| Crystal | Case | Method | Result |
|---|---|---|---|
| first transition state in the aqueous cleavage of the Si-Cl bond of Si(SiH3)3-Cl (a cluster model of silicon after a halogen's etch) by water | 4 further explicit waters, in pure water, associative path; at this point: Si-O forms | B3LYP-D4/C-PCM | Si-Cl distance (bond to the leaving group) 2.321 Å; magnitude of the imaginary frequency 40 cm-1; Si-O distance (forming bond) 2.187 Å; angle between the forming bond and the bond to the leaving group 178 degrees |
| gas-phase ligand exchange SiH(N(CH3)2)3 + AlCl3 → SiHCl(N(CH3)2)2 + Al(N(CH3)2)Cl2 | - | ωB97X-D3(BJ) | Si-Cl distance (new bond in the first product) 2.08 Å; Si-Cl Mayer bond order (new bond in the first product) 1.10; Hirshfeld charge on the Si in the first product 0.40 e; Al-N distance (new bond in the second product) 1.75 Å; Al-N Mayer bond order (new bond in the second product) 1.25; Hirshfeld charge on the Al in the second product 0.55 e |
| gas-phase ligand-exchange TS for SiHCl2CH2CH3 + Zn(C2H5)2 → SiHCl(CH2CH3)2 + Zn(C2H5)Cl | reaction path with 2S+1 = 1 | ωB97X-D3(BJ) | Si-Cl distance (breaking bond) 2.19 Å; Si-Cl Mayer bond order (breaking bond) 0.84; Zn-C distance (breaking bond) 2.11 Å; Zn-C Mayer bond order (breaking bond) 0.51; Si-C distance (forming bond) 2.29 Å; Si-C Mayer bond order (forming bond) 0.56 |
| formation of SiH2ClSiHCl2 from SiH2Cl2 and SiHCl via gas-phase insertion | - | ωB97X-D3(BJ) | Si-Cl distance (broken bond, in the product) 3.54 Å; Si-Cl Mayer bond order (broken bond, in the product) 0.02; Si-Si distance (new bond in the product) 2.32 Å; Si-Si Mayer bond order (new bond in the product) 0.91; Si-Cl distance (new bond in the product) 2.04 Å; Si-Cl Mayer bond order (new bond in the product) 1.18 |